Calculated properties

r2SCAN gives orthorhombic AgAu (Pmma) a mean interband ε2 from 800 to 2500 nm of 21.
r2SCAN predicts that Sr2Cu4AgSb3 (P-4m2) has a mean interband ε2 from 800 to 2500 nm of 15.